With DFT-r2SCAN, we obtain for amorphous Co60Zr15B5P20 (remark: a learned potential made the glass) a mass density of 7.550 g cm⁻³, a mean coordination of 11.4, a mean bond distance of 2.561 angstrom and a formation energy of -0.357 eV/atom.
Calculations on amorphous Si74Y17Al9 oxide with r²SCAN+rVV10 (remark: a learned potential made the glass) yield a mass density of 2.852 g cm⁻³, a Young modulus of 79.7 GPa, an average cation CN of 4.38, a mean bond distance of 1.806 angstrom and a formation energy of -3.12 eV/atom.